At the r²SCAN level, the calcium mercury fluoride CaHg4F12 [I4/mmm] shows an interband ε2 (3 eV) of 0.37 and an interband ε2 (5 eV) of 1.8.
According to r²SCAN, the Mg-Zr-Zn compound MgZr2Zn [Cm] has an interband ε2 (0.5 eV) of 74, an interband ε2 (0.75 eV) of 47, an interband ε2 (1 eV) of 40, an interband ε2 (1.25 eV) of 30, an interband ε2 (1.5 eV) of 26 and an interband ε2 (2 eV) of 23.
At the r²SCAN level, Sc2TaNbC4 [P2/m] shows an interband ε2 (0.5 eV) of 28, an interband ε2 (0.75 eV) of 32, an interband ε2 (1 eV) of 27, an interband ε2 (1.25 eV) of 22, an interband ε2 (1.5 eV) of 19 and an interband ε2 (2 eV) of 16.
At the r²SCAN level, La3Pd2Al4 [C2/m] shows an interband ε2 (3 eV) of 10 and an interband ε2 (5 eV) of 8.5.
According to r²SCAN, MgPdIn [I4mm] has an interband ε2 (3 eV) of 13 and an interband ε2 (5 eV) of 5.3.
According to r²SCAN, Y3MgIr8 [R3m] has an interband ε2 (3 eV) of 13 and an interband ε2 (5 eV) of 7.1.
According to r²SCAN, the Ta-Pt-Zn compound TaPt2Zn2 [Cmmm] has an interband ε2 (3 eV) of 11 and an interband ε2 (5 eV) of 14.
According to r²SCAN, the Au-Ga-Bi compound Au2GaBi [C2/m] has an interband ε2 (0.5 eV) of 64, an interband ε2 (0.75 eV) of 63, an interband ε2 (1 eV) of 55, an interband ε2 (1.25 eV) of 42, an interband ε2 (1.5 eV) of 29 and an interband ε2 (2 eV) of 19.
At the r²SCAN level, the Mg-Pd-Zn compound MgPd8Zn2 [C2/m] shows an interband ε2 (0.5 eV) of 79, an interband ε2 (0.75 eV) of 51, an interband ε2 (1 eV) of 46, an interband ε2 (1.25 eV) of 37, an interband ε2 (1.5 eV) of 28 and an interband ε2 (2 eV) of 20.
At the r2SCAN+rVV10 level, ZrAt2Br [Cmcm] shows an interband ε2 (0.5 eV) of 1.8, an interband ε2 (0.75 eV) of 1.2, an interband ε2 (1 eV) of 0.52, an interband ε2 (1.25 eV) of 0.31, an interband ε2 (1.5 eV) of 0.21 and an interband ε2 (2 eV) of 0.41.
At the r²SCAN level, La2Ir3Ge [R-3m] shows an interband ε2 (0.5 eV) of 80, an interband ε2 (0.75 eV) of 54, an interband ε2 (1 eV) of 34, an interband ε2 (1.25 eV) of 29, an interband ε2 (1.5 eV) of 29 and an interband ε2 (2 eV) of 22.
At the r²SCAN level, the zirconium titanium silicide ZrTiSi2 [P2_1/m] shows an interband ε2 (3 eV) of 14 and an interband ε2 (5 eV) of 13.